First-principles data

[r2SCAN] LaPd8Au4 (I4/mmm): interband ε2 (0.5 eV) = 65, interband ε2 (0.75 eV) = 41, interband ε2 (1 eV) = 34, interband ε2 (1.25 eV) = 28, interband ε2 (1.5 eV) = 25, interband ε2 (2 eV) = 20
[r²SCAN+rVV10] Ag3Bi3SnSe8 (R-3m): interband ε2 (3 eV) = 26, interband ε2 (5 eV) = 4.6
[r2SCAN] MgCu8In3 (R3m): interband ε2 (0.5 eV) = 81, interband ε2 (0.75 eV) = 26, interband ε2 (1 eV) = 15, interband ε2 (1.25 eV) = 14, interband ε2 (1.5 eV) = 19, interband ε2 (2 eV) = 29
[r2SCAN] LaYMg4 (F-43m): interband ε2 (3 eV) = 7.5, interband ε2 (5 eV) = 8.5
[r2SCAN] ordered Ta0.3Nb0.7 (C2/m): interband ε2 (3 eV) = 19, interband ε2 (5 eV) = 24
[r2SCAN] Zr2AuAl2 (C2/m): interband ε2 (3 eV) = 12, interband ε2 (5 eV) = 10
[r2SCAN] VCrNiIr (Pmmm): interband ε2 (0.5 eV) = 48, interband ε2 (0.75 eV) = 44, interband ε2 (1 eV) = 38, interband ε2 (1.25 eV) = 36, interband ε2 (1.5 eV) = 39, interband ε2 (2 eV) = 44
[r2SCAN] GdMnSi (P4/nmm): interband ε2 (0.5 eV) = 21, interband ε2 (0.75 eV) = 24, interband ε2 (1 eV) = 22, interband ε2 (1.25 eV) = 23, interband ε2 (1.5 eV) = 21, interband ε2 (2 eV) = 17
[r2SCAN] Nb2V2Mo3 (C2/m): interband ε2 (3 eV) = 21, interband ε2 (5 eV) = 15
[r2SCAN] SrMg2Zn2Ga2 (R-3m): interband ε2 (0.5 eV) = 16, interband ε2 (0.75 eV) = 12, interband ε2 (1 eV) = 20, interband ε2 (1.25 eV) = 20, interband ε2 (1.5 eV) = 25, interband ε2 (2 eV) = 23
[r2SCAN] Y2PtSe (Cmcm): interband ε2 (3 eV) = 7.7, interband ε2 (5 eV) = 8.4
[r2SCAN] Y3Cu2Au4 (C2/m): interband ε2 (0.5 eV) = 69, interband ε2 (0.75 eV) = 52, interband ε2 (1 eV) = 37, interband ε2 (1.25 eV) = 24, interband ε2 (1.5 eV) = 16, interband ε2 (2 eV) = 9.2